Simulation summary

Within r2SCAN on a learned potential's paths, Al migration by the vacancy mechanism in CuAu-ordered GaAlAs2 [P-4m2] (charge: 3, path: the easiest that leads in all three directions) is found to have a 3D migration barrier via the mobile ion's own sites only of 3.00 eV.

Sn migration by the vacancy mechanism in SnGeTe2 [Pm] (charge: 2, path: the easiest that leads in all three directions) was studied in r2SCAN+rVV10 on a learned potential's paths, where its 3D migration barrier via the mobile ion's own sites only equals 1.91 eV.

Magnesium diffusion via vacancies in MgZn3O4 [Pmn21] (ion charge: 2, path: the easiest that leads in all three directions) was studied in r2SCAN on a learned potential's paths, where its 3D migration barrier via the mobile ion's own sites only equals 5.44 eV.